formula	symmetry	method	result
Ba₂SrCrN₃	P2₁/m, #11	r2SCAN+rVV10	magnetic moment per atom 0.00 μ_B/atom
SrBe₃O₄	P6̄2c, #190	r2SCAN+rVV10	static relative permittivity 8.2
URe3C	Pm-3m	r²SCAN	solar-weighted absorptance of a planar surface 39 %; plasmonic quality factor −ε1/ε2 at 633 nm 0.00; R(633 nm) 60 %; T_vis (daylight, 10 nm thick film) 12 %; reflectance difference between polarizations at 633 nm 0 points; median-to-maximum ratio of the plasma frequencies along the three principal axes 1
VReO₆	C2, #5	r2SCAN+rVV10	calculated band gap 1.81 eV